Calculated properties

Within HSE06 on r2SCAN geometries, a Ga atom (bonded to 4 O at 1.79 to 1.87 Å) in amorphous oxide with a metal composition of In:Ga:Zn = 2:2:1 (quenched structure 1, no defects) (remark: such values missed their lab check; a learned potential made the glass) is found to have a C_Q(⁷¹Ga) of 15.4 MHz. An In atom (bonded to 5 O; 3.61 Å from the defect) at an O vacancy (charge 0; the missing O was bonded to 2 Ga and 1 Zn; nearest metals Ga at 2.1 Å, Ga at 2.4 Å, Zn at 2.6 Å, In at 3.6 Å and In at 3.6 Å) in amorphous InGaZnO4 of low density (4.75 g/cm³) was studied in r2SCAN meta-GGA (remark: not checked against measurements; a learned potential made the glass; with the core hole its sign may differ), where its initial-state ΔBE(In 1s) vs. the In mean in the defect-free film equals 0.68 eV and its initial-state indium 1s core-electron binding energy minus that of the same atom without the defect equals 0.16 eV. Within ωB97M-V//ωB97X-D3(BJ), the gas-phase dissociation Al(SiCl3)Cl2⁺ (rearranged) → AlCl2⁺ + SiCl3 (remark: not checked against measurements) is found to have a dissociation energy D_0 of 1.64 eV. Boron on the selenium site in GeAsSe in Pnna, orthorhombic was studied in HSE06 hybrid DFT, where its emission FWHM at room temperature for hole capture in charge state -1 equals 0.25 eV. The reaction Hf* + 4 F* + pyridine(g) → HfF4(py)(g) (py = pyridine) at the added Hf atom (originally bonded to 6 F) on HfF4(100) with an extra HfF4 formula unit (1.52 nm² surface cell) was studied in rev-vdW-DF2//r2SCAN+rVV10 (remark: not checked against measurements), where its overall reaction energy per atom removed equals 0.33 eV. Within B2GP-PLYP-D3(BJ)//ωB97X-D3(BJ), the electron-induced dipolar dissociation of gaseous GeF(OH)2 into F⁻ and Ge(OH)2⁺ (remark: not checked against measurements) is found to have a thermodynamic threshold energy at 0 K of 9.42 eV. Within rev-vdW-DF2, an adlayer of atomic Si on Ru(10-11) (0.93 nm² cell) is found to have a Φ at 9.7 adsorbates per nm² of 5.10 eV, a mean net charge per adsorbate from Bader analysis, coverage 9.7 per nm² of 0.34 e, a Φ at 11.9 adsorbates per nm² of 5.18 eV, a mean net charge per adsorbate from Bader analysis, coverage 11.9 per nm² of 0.30 e, a Φ at 15.1 adsorbates per nm² of 5.04 eV and a mean net charge per adsorbate from Bader analysis, coverage 15.1 per nm² of 0.25 e. Ti at the [1-10]-tilt Σ11 (113) symmetric grain boundary in fcc Al (replacing Al, 2.52 solute atoms per nm²) was studied in LAK + Landauer transport (remark: the same calculation in r2SCAN missed its lab check on pure metals' clean boundaries; may not be converged), where its change in specific resistance relative to the clean grain boundary equals 0.266 fΩ m², its RA product equals 0.626 fΩ m², its average electron reflection coefficient equals 46.9 % and its Landauer conductance divided by cross-sectional area equals 0.7494 ×10¹⁵ S/m². Within r2SCAN meta-GGA, an O atom (bonded to 4 In; 3.61 Å from the defect) at interstitial H (charge -1; as a hydroxyl; nearest metals Zn at 2.7 Å, In at 2.8 Å, In at 2.8 Å, In at 2.8 Å and Zn at 2.9 Å) in amorphous oxide with a metal composition of In:Ga:Zn = 5:1:3 (remark: not checked against measurements; a learned potential made the glass; it may ionize in a larger cell; metals trap two of the electrons, and in HSE06 such forms are almost never as stable as charge +1; includes a lasting rearrangement of the glass; without the cell's charged background, about 0.2 eV higher per unit of positive charge; with the core hole its sign may differ) is found to have an initial-state ΔBE(O 1s) vs. the O mean in the defect-free film of 0.07 eV and an initial-state oxygen 1s core-electron binding energy minus that of the same atom without the defect of 0.25 eV. α-PbO2-type TiO2 with 1 Al for Ti and 1 V for Ti in 16 formula units (lowest arrangement found, stress-free, space group C2) was studied in r2SCAN+rVV10 (remark: not checked against measurements; the α-PbO2-type cell's phonons weren't tested), where its average distance from Ti to its bonded neighbors equals 1.936 Å, its effective coordination number of Ti equals 5.5, its average distance from Al to its bonded neighbors equals 1.911 Å, its effective coordination number of Al equals 6, its average distance from V to its bonded neighbors equals 1.801 Å and its effective coordination number of V equals 4.5. Within r2SCAN+rVV10, one CH4 molecule in low-density amorphous SiO2 network (static, min.-energy site, 1 cell, d(center–nearest atom) = 3.2 Å in pristine glass, min. contact d(H···O) = 2.68 Å) (remark: the glass is a bond-switching model) is found to have a rigid-host harmonic frequency ω of guest mode 7 (in descending order of frequency) of 1320 cm-1, a rigid-host harmonic frequency ω of guest mode 8 (in descending order of frequency) of 1320 cm-1, a rigid-host harmonic frequency ω of guest mode 9 (in descending order of frequency) of 1300 cm-1, a rigid-host harmonic frequency ω of guest mode 10 (in descending order of frequency) of 230 cm-1, a rigid-host harmonic frequency ω of guest mode 11 (in descending order of frequency) of 220 cm-1 and a rigid-host harmonic frequency ω of guest mode 12 (in descending order of frequency) of 140 cm-1. CH3* -> CH2* + H* on γ-TiAl(110) with Al termination was studied in RPBE//rev-vdW-DF2, where its energy barrier for the surface reaction from the adsorbed initial state equals 1.32 eV. Within harmonic transition-state theory on r2SCAN+rVV10//rev-vdW-DF2, the conversion of adsorbed WOCl4 and adsorbed SiCl3 into adsorbed WOCl3 and adsorbed SiCl4 on Si-terminated tetragonal WSi2(112) (remark: the same calculation in rev-vdW-DF2 missed its lab check on barriers; a lower path, on which other bonds change too, may exist; the barrier may be far too high, as the path may not begin at the reactant's lowest pose; further bonds break past the saddle) is found to have a log10 of the forward rate coefficient in s⁻¹ per surface site at 200 °C, for unit coverages of the reactants of -16.3, a log10 of the forward rate coefficient in s⁻¹ per surface site at 300 °C, for unit coverages of the reactants of -11.3 and a log10 of the forward rate coefficient in s⁻¹ per surface site at 400 °C, for unit coverages of the reactants of -7.7. The reaction AlMe3 → AlMe2* + Me* (dissociative adsorption) on bare monoclinic HfO2(-111) (1.31 nm² cell) was studied in HSE06-D3(BJ)//r2SCAN+rVV10, where its calculated HOMO–LUMO gap of the thin slab before reaction (including surface states) equals 5.62 eV, its ε_HOMO of the starting slab relative to the vacuum level equals -7.55 eV, its slab LUMO energy relative to vacuum before the reaction step equals -1.94 eV, its calculated thin-slab E_g at the TS including surface states equals 4.92 eV and its calculated thin-slab band gap including surface states with the products adsorbed equals 4.29 eV. the aqueous equilibrium [Zr(H2O)8]⁴⁺ ⇌ [Zr(OH)(H2O)6]³⁺ + H2O + H⁺ was studied in ωB97M-V/SMD//B3LYP-D4 with 12 explicit outer waters (remark: this method missed its lab check; the method's mean absolute error on like measurements is 1.6 log units; a structure keeps a stray imaginary mode), where its −log₁₀ K_a (T = 25 °C) equals -1.0 and its Δ_rG° at 25 °C equals -6.0 kJ/mol. An In atom (with a share of the trapped electrons; neighbours O at 2.15, 2.16, 2.16, 2.33 and 2.37 Å; nearest metal Zn at 2.76 Å; 2.1 Å from the defect) at an O vacancy (charge 0; the missing O was bonded to 2 In and 2 Zn; nearest metals Zn at 1.7 Å, In at 1.8 Å, In at 2.1 Å, Zn at 2.9 Å and Zn at 3.5 Å) in a-InZnO (In:Zn = 1:2) was studied in r2SCAN meta-GGA (remark: not checked against measurements; a learned potential made the glass; it may ionize in a larger cell; with the core hole its sign may differ), where its initial-state ΔBE(In 1s) vs. the In mean in the defect-free film equals 0.29 eV and its initial-state indium 1s core-electron binding energy minus that of the same atom without the defect equals 0.42 eV.